DFT results

- *SiCl$_2$CH$_3$ → *CH$_3$ + *SiCl$_2$ on the Si-terminated (112) facet of tetragonal-phase MoSi$_2$: r2SCAN+rVV10//rev-vdW-DF2 (remark: not checked against measurements) reaction energy relative to isolated adsorbed species, without coadsorbate interactions -0.18 eV